Calculated properties

Crystal, System, Theory, Remark, "Bulk-to-segregation-site energy difference for the solute, substitutional in bulk NiSi as reference (negative = exothermic segregation) [eV]"
C-for-Si substitution at the (111) twin interface in MnP-type NiSi, "on the Si site under the strongest compression, 1 solute/1.14 nm²", DFT-r2SCAN, not checked against measurements, -0.26